compound  symmetry  system  method  remark  result
B4 ZnO  -  substitutional iridium impurity at the zinc site  HSE06  -  Huang–Rhys factor S (lower bound, hole capture, q = +1) 17.4; crossing-point barrier for nonradiative multiphonon hole capture by the center in charge state +1 0.05 eV
gas-phase dissociative electron attachment e⁻ + V(OH)(OEt)3 → V(OH)(OEt)2 + OEt⁻  -  -  B2GP-PLYP-D3(BJ)//ωB97X-D3(BJ)  not checked against measurements  0 K thermochemical threshold energy 2.09 eV
Al(CH<sub>3</sub>)F<sub>2</sub>* → Al(CH<sub>3</sub>)F* + F* over the clean Al-terminated D023-ZrAl<sub>3</sub>(110) surface  -  -  rev-vdW-DF2  this method puts whole depositions too far uphill  reaction energy with each species adsorbed separately 0.23 eV
interstitial C atom in the vicinity of the a-HfO<sub>2</sub>/a-InGaZn<sub>4</sub>O<sub>7</sub> interface  -  4.5 Å into the amorphous InGaZn4O7 from interface 2, bonded to 3 O at charge +4, bonded to 1 Ga + 2 O at charge +2  TASK  one site in one model; the glass itself may hold the carrier; not converged with the cell's size; the same calculation in HSE06 missed its lab check  E(+4/+2) − E<sub>V</sub>, with E<sub>V</sub> of amorphous InGaZn<sub>4</sub>O<sub>7</sub> 1.26 eV
reaction Ru(CH2CHCHCH2)(PhEt)* → Ru(CH2CHCHCH)(PhEt)* + H* on Ru(0001) precovered with 10.1 H per nm²  -  1.59 nm² cell, PhEt: ethylbenzene  harmonic transition-state theory on r2SCAN+rVV10//rev-vdW-DF2  the same calculation in rev-vdW-DF2 missed its lab check on clean surfaces' barriers; an adsorbate's ring lies on the surface, and has nearly left its metal; the search may have missed a lower arrangement of the layer; may be too fast, as any rise to the separated fragments isn't counted  log10 of the rate constant of the forward reaction in s⁻¹ at 200 °C 6.5; log10 of the rate constant of the forward reaction in s⁻¹ at 300 °C 7.5; log10 of the rate constant of the forward reaction in s⁻¹ at 400 °C 8.2
hydroxylated monoclinic HfO2(-111), with 2.3 terminal OH and 2.3 bridging OH per nm²  -  C atom (in C12H29N3Ta; bonded to N and 3 C) of the adsorbed product of the step O-H* + Ta(NtBu)(NEt2)3 → O-Ta(NtBu)(NEt2)2* + HNEt2, coverage 0.76 per nm²  r2SCAN on r2SCAN+rVV10 geometries  the product may have lower forms  net Bader charge of the carbon atom in the ground state 0.42 e; Q<sub>Bader</sub> of C (final state, incl. core-hole charge) -0.66 e; adsorbate's uptake of Bader electrons in response to core ionisation (overstates the charge transfer) 0.19
reaction Sc(MeCp)3* → Sc(cyclo[C(CH2)CHCHCHCH])(MeCp)2* + H* on Al/Sc-terminated Al3Sc(111) precovered with 2.0 (MeCp) per nm²  -  periodic surface cell of 2.03 square nanometres  harmonic transition-state theory on RPBE//rev-vdW-DF2  the surface itself rearranges; may be too fast, as any rise to the separated fragments isn't counted; the reactant is unbound in this method, so this means little  log10 of the rate constant of the forward reaction in s⁻¹ at 200 °C 4.4; log10 of the rate constant of the forward reaction in s⁻¹ at 300 °C 5.9; log10 of the rate constant of the forward reaction in s⁻¹ at 400 °C 7.1
wurtzite GaN  P63mc  Ca on Ga's site next to Cd on Ga's site, charge -1, spin 1/2, about Cs symmetry, nucleus: Ca with 4 N at 2.21 to 2.25 Å, part of the defect, 2.24 Å from the atom with the most spin  PBEsol on HSE06 geometries  the isotropic part lacks core polarization  A<sub>iso</sub>(⁴³Ca) 0.32 MHz; anisotropic ⁴³Ca hyperfine constant b (A∥ = a + 2b) -4.58 MHz
amorphous form of InGaZnO<sub>4</sub>  -  O atom (bonded to 2 Ga and 1 Zn; to 1 In, 1 Ga and 1 Zn without the defect; 3.65 Å from the defect) at an O vacancy holding two H (charge 0; as one H on metal and a hydroxyl; the missing O was bonded to 3 In; nearest metals In at 2.0 Å, In at 2.2 Å, In at 2.3 Å, Zn at 3.0 Å and In at 3.2 Å)  r2SCAN  not checked against measurements; a learned potential made the glass; includes a lasting rearrangement of the glass; with the core hole its sign may differ  initial-state O 1s binding energy relative to the average for oxygen in the defect-free film 0.45 eV; O 1s binding energy shift in the initial-state approximation, relative to the same atom without the defect 0.46 eV
α-quartz SiO<sub>2</sub>  P3<sub>2</sub>21, #154  tin-lithium pair (Sn<sub>Si</sub>–Li<sub>i</sub>), charge 0, spin 1/2, about C1 symmetry, nucleus: O with 1 Si at 1.59 Å and 1 Sn at 1.96 Å, 1.96 Å from the atom with the most spin  HSE06  -  isotropic hyperfine interaction with the oxygen-17 nucleus -74.8 MHz; anisotropic ¹⁷O hyperfine coupling constant b (A∥ = a + 2b) -17.0 MHz; ¹⁷O nuclear quadrupole coupling e²Qq/h -4.36 MHz; EFG asymmetry parameter η 0.79; N↑ − N↓ in the atom's Voronoi cell 0.102 electrons; spin-up minus spin-down s occupation in the atom's PAW sphere 0.009 electrons
bare TiSi<sub>2</sub> (001) substrate (C54 phase)  -  Br atom (bonded to Ti of the surface; one of 2 alike) of reacted Br2 (split into 2 × Br (on Ti)), coverage 0.64 × 10¹⁴ cm⁻²  r2SCAN+rVV10  the thin slab distorts; the surface is metastable, as it has a lower form; other products may be lower  bromine–titanium bond distance to the surface 2.42 Å; vertical offset Δz from the highest non-H atom of the pre-adsorption surface 2.5 Å
RuSi  Pm-3m  Ge on Si's site  PBEsol on r2SCAN geometries  not checked against measurements  defect formation energy of dissolved Ge, chemical potentials fixed by bulk Ge and bulk Si 0.94 eV
amorphous In-Zn-O with In:Zn = 2:1  -  In atom (neighbours O at 2.07, 2.13, 2.15, 2.18 and 2.22 Å; nearest metal In at 2.93 Å; 5.6 Å from the defect) at an O vacancy holding one H (charge 0; as H on metal; the missing O was bonded to 3 In; nearest metals In at 1.8 Å, In at 2.3 Å, In at 2.3 Å, Zn at 3.1 Å and In at 3.5 Å)  r2SCAN  not checked against measurements; a learned potential made the glass; it may ionize in a larger cell; this method's Ga and In couplings were 30 to 70% too small in two measured radicals; the isotropic part lacks core polarization; this form is never the stable one in HSE06  ¹¹⁵In isotropic hyperfine coupling constant 53.3 MHz; weakest principal hyperfine coupling to the indium-115 nucleus 51.9 MHz; second-strongest principal hyperfine coupling to the indium-115 nucleus 52.1 MHz; ¹¹⁵In hyperfine coupling tensor principal component (largest in magnitude) 56.0 MHz
gaseous Te(OMe)2  -  name: dimethoxotellurium  binary-encounter-Bethe (BEB) theory on G0W0 levels//ωB97X-D3(BJ)  not checked against measurements  electron energy E<sub>max</sub> at peak ionization cross section 73 eV
amorphous Ga2O3  -  O atom (bonded to 3 Ga at 1.90 to 1.98 Å), defect-free, quenched sample 8  r2SCAN  such values missed their lab check; a learned potential made the glass  NQCC C_Q for ¹⁷O 5.51 MHz; EFG asymmetry parameter η 0.49
amorphous Ga-Zn-O with Ga:Zn = 2:1  -  Ga atom (with a share of the trapped electrons; neighbours O at 1.86, 1.88 and 1.90 Å; nearest metal Ga at 2.43 Å; 4.04 Å from the defect) at interstitial H (charge -1; as a hydroxyl; nearest metals Ga at 2.5 Å, Ga at 2.5 Å, Ga at 2.6 Å, Ga at 3.0 Å and Ga at 3.1 Å)  r2SCAN ΔSCF  not checked against measurements; a learned potential made the glass; metals trap two of the electrons; includes a lasting rearrangement of the glass; without the cell's charged background, about 0.2 eV higher per unit of positive charge  Ga 2p binding energy relative to the average for gallium in the defect-free film -0.47 eV
ZrCp(NMe2)3 adsorbed on bare bixbyite Y2O3(111)  -  molecular adsorbate, areal density 0.52 nm⁻²  rev-vdW-DF2//r2SCAN+rVV10  not checked against measurements  ΔE<sub>ads</sub> (negative means binding) -2.41 eV
alpha-GeSe  -  substitutional gold impurity at the germanium site  HSE06  spin-orbit coupling matters here, and is left out; may be too deep; less sure for a partly filled d or f shell  (0/-1) charge transition level above the VBM 0.14 eV; (0/-1) charge transition level below the CBM 1.23 eV
vacant O site near the amorphous SiO<sub>2</sub>/monolayer MoS<sub>2</sub> interface  -  a-SiO<sub>2</sub> side, 3.2 Å from interface 2, site with 2 Si nearest neighbors  HSE06+D3(BJ)  one site in one model; shallow levels aren't counted  energetically favoured defect charge q throughout the energy gap of single-layer MoS<sub>2</sub> 0.00 e
gaseous IrCp(CO)2  -  name: dicarbonyl(cyclopentadienyl)iridium  binary-encounter-Bethe (BEB) theory on G0W0 levels//ωB97X-D3(BJ)  not checked against measurements  k<sub>ion</sub> (Maxwellian electrons, k<sub>BT</sub> = 2 eV) 1.1e-15 m³/s; k<sub>ion</sub> (Maxwellian electrons, k<sub>BT</sub> = 3 eV) 7e-15 m³/s; k<sub>ion</sub> (Maxwellian electrons, k<sub>BT</sub> = 5 eV) 3.7e-14 m³/s; k<sub>ion</sub> (Maxwellian electrons, k<sub>BT</sub> = 10 eV) 1.8e-13 m³/s
3C-SiC  F-43m, #216  substitutional silver impurity at the silicon site, 3C polytype, charge -2, spin 1/2, about C3v symmetry, nucleus: C with 4 Si at 1.87 to 1.91 Å, 2.9 Å from the atom with the most spin, mean of 3 alike  HSE06  -  carbon-13 contact hyperfine coupling 15.0 MHz; anisotropic ¹³C HFC A<sub>aniso</sub> (A∥ = A<sub>iso</sub> + 2A_aniso) 3.34 MHz; N↑ − N↓ in the atom's Voronoi cell 0.031 electrons; spin-up minus spin-down s occupation in the atom's PAW sphere 0.003 electrons; p-projected spin magnetization within the atom's PAW sphere 0.017 electrons
V_C near the interface of SiO<sub>2</sub> on polar 4H-SiC surfaces (interface model 3)  -  0.7 Å inside 4H-SiC from interface 2, where its C face (000-1) meets SiO<sub>2</sub>, site bonded to 4 Si  r2SCAN  one site in one model; the defect moves or rebonds away from this site; includes a wider rearrangement of the stack; not converged with the cell's size; the same calculation in HSE06 missed its lab check  effective Hubbard correlation energy U of the defect at charge +1 -3.55 eV
monoclinic ZrO2  P21/c  Cl on O's site next to a vacancy of O, charge +2, spin 1/2, on the O site with 3 Zr at a mean 2.09 Å and the O site with 3 Zr at a mean 2.09 Å, about C1 symmetry, nucleus: Zr with 6 O at 2.05 to 2.27 Å, with the most spin  PBEsol on HSE06 geometries  not checked against measurements  e²qQ/h (⁹¹Zr) -41.6 MHz
amorphous Ni36Al24O40  -  melt-quenched, begun with parallel moments  PBEsol  its elements have begun to separate, so it may depend on the cell's size; one sample has a void; a learned potential made the glass  minimum Al–Al interatomic distance 2.56 Å; separation of the closest Al–Ni pair 2.28 Å; separation of the closest Al–O pair 1.70 Å; minimum Ni–Ni interatomic distance 2.20 Å; separation of the closest Ni–O pair 1.79 Å; minimum O–O interatomic distance 2.36 Å